Formula  Space group  Method  Result
GdI2Br  C2/m  r2SCAN+rVV10 shifted to the HSE06 gap  long-wavelength index of refraction 1.96; high-frequency relative permittivity 3.84; refractive index at a wavelength of 589 nm 2.02; double refraction at long wavelengths 0.066; Δn(589 nm) 0.079; constringence 21
C8H20N10Ni  P21/c  r2SCAN+rVV10 shifted to the HSE06 gap  long-wavelength index of refraction 1.71; high-frequency relative permittivity 2.92; refractive index at a wavelength of 589 nm 1.73; double refraction at long wavelengths 0.114; Δn(589 nm) 0.121; constringence 40
Y6CrO12  R-3, #148  r2SCAN shifted to the HSE06 gap  long-wavelength index of refraction 2.42; high-frequency relative permittivity 5.84; refractive index at a wavelength of 589 nm 2.80; double refraction at long wavelengths 0.022; Δn(589 nm) 0.286; photon energy hν at the 1 per micron onset of direct absorption 1.93 eV
K5HCl4  Immm, #71  r2SCAN+rVV10 shifted to the HSE06 gap  long-wavelength index of refraction 1.55; high-frequency relative permittivity 2.41; refractive index at a wavelength of 589 nm 1.57; double refraction at long wavelengths 0.003; Δn(589 nm) 0.004; constringence 38
C7H11MnN2O4P  P2_1, #4  r2SCAN+rVV10 shifted to the HSE06 gap  long-wavelength index of refraction 1.67; high-frequency relative permittivity 2.79; refractive index at a wavelength of 589 nm 1.69; double refraction at long wavelengths 0.068; Δn(589 nm) 0.075; constringence 38
Rb2KPaS4  P2/m, #10  r2SCAN+rVV10 shifted to the HSE06 gap  long-wavelength index of refraction 2.07; high-frequency relative permittivity 4.27; refractive index at a wavelength of 589 nm 2.17; double refraction at long wavelengths 0.194; Δn(589 nm) 0.238; constringence 12
K2TaBr6  P2_1/c, #14  r2SCAN+rVV10 shifted to the HSE06 gap  long-wavelength index of refraction 2.05; high-frequency relative permittivity 4.22; refractive index at a wavelength of 589 nm 1.86; double refraction at long wavelengths 0.063; Δn(589 nm) 0.052; photon energy hν at the 1 per micron onset of direct absorption 1.33 eV
C22H28Ag2N4O10S2  P-1, #2  r2SCAN+rVV10 shifted to the HSE06 gap  long-wavelength index of refraction 1.76; high-frequency relative permittivity 3.09; refractive index at a wavelength of 589 nm 1.81; double refraction at long wavelengths 0.359; Δn(589 nm) 0.419; constringence 20
RbMgZnBr5  C2/c  r2SCAN+rVV10 shifted to the HSE06 gap  long-wavelength index of refraction 1.79; high-frequency relative permittivity 3.22; refractive index at a wavelength of 589 nm 1.83; double refraction at long wavelengths 0.030; Δn(589 nm) 0.035; constringence 32
C22H24O4S2  P-1, #2  r2SCAN+rVV10 shifted to the HSE06 gap  long-wavelength index of refraction 1.76; high-frequency relative permittivity 3.11; refractive index at a wavelength of 589 nm 1.81; double refraction at long wavelengths 0.243; Δn(589 nm) 0.283; constringence 20
K3PaTa2O9  P-3m1, #164  r2SCAN shifted to the HSE06 gap  long-wavelength index of refraction 2.03; high-frequency relative permittivity 4.13; refractive index at a wavelength of 589 nm 2.08; double refraction at long wavelengths 0.000; Δn(589 nm) 0.001; constringence 28
Sr2LaAgSe4  P2/m  r2SCAN+rVV10 shifted to the HSE06 gap  long-wavelength index of refraction 2.42; high-frequency relative permittivity 5.87; refractive index at a wavelength of 589 nm 2.60; double refraction at long wavelengths 0.042; Δn(589 nm) 0.053; photon energy hν at the 1 per micron onset of direct absorption 2.87 eV